Q: What does HSE06 give for tetragonal Cs4 Se4 U1 in I-42m?
A: The computed bandgap energy is 2.91 eV.

Q: What does r²SCAN give for orthorhombic Si11 Sr8 in Imm2?
A: The computed bandgap energy is 0.00 eV.

Task: estimate the r²SCAN result for trigonal Ba3 Np1 O9 Zr2 in P-3m1.
Answer: computed bandgap energy 1.72 eV

Q: What does HSE06 give for K2NiFe(CN)6 in Fm-3m?
A: The computed bandgap energy is 5.11 eV.